At the r²SCAN level, Mg8AgAu2 (C2/m) shows a 4d orbital population per Ag atom (occupied states) of 9.9, a silver 4d band centre (filled states only, Fermi level at zero) of -5.15 eV, a 5d orbital population per Au atom (occupied states) of 9.8 and a gold 5d band centre (filled states only, Fermi level at zero) of -5.40 eV.
At the r²SCAN level, La3Cu3Ga (Cmcm) shows a 5d orbital population per La atom (occupied states) of 2.3, a lanthanum 5d band centre (filled states only, Fermi level at zero) of -1.81 eV, a 4f orbital population per La atom (occupied states) of 0.2, a lanthanum 4f band centre (filled states only, Fermi level at zero) of -1.48 eV, a 3d orbital population per Cu atom (occupied states) of 9.7 and a copper 3d band centre (filled states only, Fermi level at zero) of -3.27 eV.
At the r²SCAN level, Ba3B6O11F2 (P21) shows a 2p orbital population per F atom (occupied states) of 5.8 and a fluorine 2p band centre (filled states only, valence band top at zero) of -2.46 eV.
According to r²SCAN, Na3AcPu2S6 (C2/m) has a 6d orbital population per Ac atom (occupied states) of 1.8, a 5f orbital population per Ac atom (occupied states) of 0.5, an actinium 5f band centre (filled states only, valence band top at zero) of -3.04 eV, a 6d orbital population per Pu atom (occupied states) of 2.0, a 5f orbital population per Pu atom (occupied states) of 5.3 and a plutonium 5f band centre (filled states only, valence band top at zero) of -0.59 eV.
At the r²SCAN level, Th2CP (R-3m) shows a 6d orbital population per Th atom (occupied states) of 2.5, a 5f orbital population per Th atom (occupied states) of 0.5, a thorium 5f band centre (filled states only, Fermi level at zero) of -1.89 eV, a 2p orbital population per C atom (occupied states) of 3.2, a carbon 2p band centre (filled states only, Fermi level at zero) of -1.86 eV and a 3p orbital population per P atom (occupied states) of 3.7.
According to r²SCAN+rVV10, Ca2Y4Sb3N2 (I4/mmm) has a 4d orbital population per Y atom (occupied states) of 1.8, an yttrium 4d band centre (filled states only, Fermi level at zero) of -3.13 eV, a 5s orbital population per Sb atom (occupied states) of 1.6, an antimony 5s band centre (filled states only, Fermi level at zero) of -9.70 eV, a 5p orbital population per Sb atom (occupied states) of 4.3 and an antimony 5p band centre (filled states only, Fermi level at zero) of -2.81 eV.
At the r²SCAN level, Ca3Ir2Ga3 (Pnma) shows a 5d orbital population per Ir atom (occupied states) of 8.3, an iridium 5d band centre (filled states only, Fermi level at zero) of -2.65 eV, a 4s orbital population per Ga atom (occupied states) of 1.4, a gallium 4s band centre (filled states only, Fermi level at zero) of -6.60 eV, a 4p orbital population per Ga atom (occupied states) of 2.5 and a gallium 4p band centre (filled states only, Fermi level at zero) of -2.62 eV.
At the r²SCAN+rVV10 level, Tl2MgSnCl6 (P21/c) shows a 3p orbital population per Cl atom (occupied states) of 5.5 and a chlorine 3p band centre (filled states only, valence band top at zero) of -2.45 eV.
According to r²SCAN, CuAuSb (F-43m) has a 3d orbital population per Cu atom (occupied states) of 9.7, a copper 3d band centre (filled states only, Fermi level at zero) of -3.40 eV, a 5d orbital population per Au atom (occupied states) of 9.7, a gold 5d band centre (filled states only, Fermi level at zero) of -4.65 eV, a 5s orbital population per Sb atom (occupied states) of 1.8 and an antimony 5s band centre (filled states only, Fermi level at zero) of -9.60 eV.
According to r²SCAN, NbFe4Pd (F-43m) has a 4d orbital population per Nb atom (occupied states) of 4.3, a niobium 4d band centre (filled states only, Fermi level at zero) of -2.59 eV, a 3d orbital population per Fe atom (occupied states) of 6.7, an iron 3d band centre (filled states only, Fermi level at zero) of -2.64 eV, a 4d orbital population per Pd atom (occupied states) of 9.2 and a palladium 4d band centre (filled states only, Fermi level at zero) of -3.46 eV.
According to r²SCAN+rVV10, Cs2Cu2MgBr6 (C2/m) has a 5p orbital population per Cs atom (occupied states) of 6.0, a cesium 5p band centre (filled states only, valence band top at zero) of -7.97 eV, a 3d orbital population per Cu atom (occupied states) of 9.8, a copper 3d band centre (filled states only, valence band top at zero) of -0.95 eV, a 4p orbital population per Br atom (occupied states) of 5.7 and a bromine 4p band centre (filled states only, valence band top at zero) of -2.95 eV.
According to r²SCAN, FeSiB (C2/m) has a 3d orbital population per Fe atom (occupied states) of 6.9, an iron 3d band centre (filled states only, Fermi level at zero) of -2.98 eV, a 3p orbital population per Si atom (occupied states) of 2.6, a silicon 3p band centre (filled states only, Fermi level at zero) of -5.60 eV, a 2p orbital population per B atom (occupied states) of 2.7 and a boron 2p band centre (filled states only, Fermi level at zero) of -5.15 eV.
At the r²SCAN level, TiNbAuZn (Pmmm) shows a 3d orbital population per Ti atom (occupied states) of 2.9, a titanium 3d band centre (filled states only, Fermi level at zero) of -1.57 eV, a 4d orbital population per Nb atom (occupied states) of 4.7, a niobium 4d band centre (filled states only, Fermi level at zero) of -1.79 eV, a 5d orbital population per Au atom (occupied states) of 9.5 and a gold 5d band centre (filled states only, Fermi level at zero) of -5.37 eV.
At the r²SCAN level, La2NbN3 (C2/c) shows a 5d orbital population per La atom (occupied states) of 1.5, a lanthanum 5d band centre (filled states only, Fermi level at zero) of -3.23 eV, a 4f orbital population per La atom (occupied states) of 0.2, a lanthanum 4f band centre (filled states only, Fermi level at zero) of -2.73 eV, a 4d orbital population per Nb atom (occupied states) of 3.2 and a niobium 4d band centre (filled states only, Fermi level at zero) of -3.90 eV.
According to r²SCAN, ordered Mg1.5Zn0.5Ag (P4/mmm) has a 4d orbital population per Ag atom (occupied states) of 9.9, a silver 4d band centre (filled states only, Fermi level at zero) of -5.47 eV, a 3d orbital population per Zn atom (occupied states) of 10 and a zinc 3d band centre (filled states only, Fermi level at zero) of -7.69 eV.
At the r²SCAN+rVV10 level, KBeGaBr4 (P21/m) shows a 3p orbital population per K atom (occupied states) of 6.0, a potassium 3p band centre (filled states only, valence band top at zero) of -12.24 eV, a 4s orbital population per Ga atom (occupied states) of 1.9, a gallium 4s band centre (filled states only, valence band top at zero) of -2.57 eV, a 4p orbital population per Ga atom (occupied states) of 0.8 and a 4p orbital population per Br atom (occupied states) of 5.4.